Calculated properties

compound  space group  theory  remark  result
SrBa2Ge6  Immm  r²SCAN  -  unscreened plasma energy of free electrons 2.52 eV; least unscreened plasma energy over polarisations 0.83 eV; lowest plasmon 1.26 eV; interband onset 0.54 eV; width of clear window above plasmon 0.00 eV; sunlight absorbed by an opaque piece 61 %
Os4Y3Si12  Cmce  r²SCAN  metallic, and in good metals electrons carry most of the heat  bulk over shear modulus 1.57; longitudinal sound speed 6.50 km/s; transverse sound speed 3.82 km/s; mean sound speed 4.23 km/s; Debye temperature 499 K; minimum lattice thermal conductivity 1.2 W/(m K)
Sr3FeRhO6  R-3c  r²SCAN+U  -  net moment 0.45 μB/atom
Ga6RuMg2  P-3m1  r²SCAN  -  mean Bader basin volume (Mg) 6.7 Å³; mean Bader basin volume (Ru) 26.4 Å³; mean Bader basin volume (Ga) 19.0 Å³
Zn2Cu2La3As4  P-3m1  r²SCAN  -  reflectance (450 nm) 39 %; reflectance (550 nm) 39 %; reflectance (633 nm) 40 %; reflectance (650 nm) 40 %
AlPtRh  I4mm  r²SCAN  -  energy of formation -0.78 eV/atom
Pt3NiLa2Si4  P-4m2  r²SCAN  -  mean interband ε2 from 800 to 2500 nm 31
PtNa2Br6  P21/c  r²SCAN+rVV10  -  mean Bader charge (Na) 0.89 e; mean Bader charge (Pt) 0.66 e; mean Bader charge (Br) -0.40 e